Formula & Space group & System & Theory & Remark & Shortest Cu–Cu distance [angstrom] & Minimum Cu–Al nearest-neighbor distance [angstrom] & Shortest Al–Al distance [angstrom] \\
\hline
Al$_{3}$Cu$_{2}$ & P$\bar{3}$m1 & disorder due to antisite defects, long-range order parameter 0.00, where 1 is ordered and 0 random & GGA-PBEsol & the lattice partly rebuilt itself on relaxing; a cell changed shape, which a film might not allow; not fully relaxed & 2.36 & 2.34 & 2.51 \\